According to r²SCAN, Li_i in monoclinic Y2(CN2)3 (C2/m) (remark: may include the filling of a band) has a binding energy of an extra lithium atom to the host lattice of -0.01 eV and an insertion voltage for a single Li atom of -0.01 V.

At the r²SCAN level, Li_i in monoclinic Ti3Ni7 (C2/m) shows a binding energy of an extra lithium atom to the host lattice of -2.52 eV, an insertion voltage for a single Li atom of -2.52 V, an effective volume of one added lithium atom of 11.9 Å3 and a change in total magnetization of the cell upon insertion of one Li atom of 0.00 Bohr magnetons.